Calculated properties

Ni6CoPt in P-6m2 / PBEsol+DMFT / max. long-lived d moment (PM state): 1.552 Bohr magnetons / maximum short-time (τ = 0) d-shell moment: 1.866 Bohr magnetons / effective mass enhancement: 2.667
KFeFCl2 in P4/mmm, Ba substituting for K, 1 in 6 / DFT-PBEsol (remark: doubtful) / net μ_spin per cell: 0.000 Bohr magnetons / largest local magnetic moment (spin contribution): 3.217 Bohr magnetons